KMg4BiSb2 [R-3m] was studied in r2SCAN+rVV10, where its density equals 3.99 g/cm³, its energy above competing phases equals 6 meV/atom and its cohesive energy equals 2.58 eV/atom.
Within r2SCAN+rVV10, KTiF4 [Cmcm] is found to have a density of 2.93 g/cm³, an energy above competing phases of -13 meV/atom and a cohesive energy of 5.11 eV/atom.
Zr2FeP2 [P21/m] was studied in r2SCAN+rVV10, where its density equals 6.08 g/cm³, its cohesive energy equals 5.91 eV/atom and its states at Fermi level equals 0.463 per eV per atom.
BaScF5 [P4/nmm] was studied in r2SCAN+rVV10, where its density equals 4.73 g/cm³ and its cohesive energy equals 5.80 eV/atom.